Computed values

r2SCAN gives Pb<sub>2</sub>CaMoO<sub>6</sub> in Fm-3m an electron effective mass of 0.75 electron masses.
PBEsol gives SiO<sub>2</sub> (silica) in Pna2<sub>1</sub> (+1.2% uniaxial strain parallel to [010]) an energy relative to the unstrained cell of 0.078 meV/atom and a uniaxial stress, positive in tension of 0.561 GPa.
RPBE predicts that a sheet of GeSb<sub>2</sub>S<sub>4</sub> (in-plane ε<sub>xx</sub> = ε<sub>yy</sub> = -0.5%) (remark: doubtful) has an electron affinity of 4.64 eV.
PBE predicts that RbAlO<sub>2</sub> (rubidium aluminate) in Fd-3m has an electron effective mass of 0.39 electron masses.
r2SCAN+D3(BJ) gives Zn<sub>3</sub>CTe in Pmmm (at a pressure of 8 GPa) a density of states within about 0.2 eV of the Fermi level of 0.196 states/eV per atom.
SevenNet-0 (machine-learned potential) gives Ge<sub>2</sub>ZrTiO<sub>6</sub> in P4/mmm (at a pressure of 4 GPa) a volume of 12.8 Å³ per atom.
AM05 gives W2Mn3Si in P63/mmc (-3.6% uniaxial strain along [0001]) a density of states within about 0.4 eV of the Fermi level of 1.115 states/eV per atom, a spin polarisation near the Fermi level of 21.90 % and a largest spin moment on one atom of 1.093 μB.
Experiment gives ZnS (R3m) a = 3.82, c = 46.8 Å (15R, hexagonal axes). Experiment gives ZnS (phase not stated) a density of 4.09 g/cm³ (298 K, CVD). PBEsol predicts that 15R-zinc sulphide has a density of 4.205 g/cm³, a mean distance to the nearest neighbour of 2.320 Å, a lattice constant a of 3.787 Å, a lattice constant c of 46.48 Å and a shortest distance from Zn to another atom of 2.319 Å.
PBE gives BaSrZrTiO<sub>6</sub> in Pmmm (at a pressure of 8 GPa) a volume of 13.1 Å³ per atom.
Experiment gives AlSb (F-43m) a smallest direct gap of 2.22 eV (300 K). GW (G0W0@PBE) gives wurtzite aluminum antimonide in P6<sub>3</sub>mc a theoretical smallest direct gap of 1.519 eV.
PBE predicts that HgPbSTe in P4/mmm (at a pressure of 1.5 GPa) has a volume of 27.8 Å³ per atom.
PBE gives Ti2CN in Pmm2 a longest distance from N to its first shell of neighbours of 2.188 Å.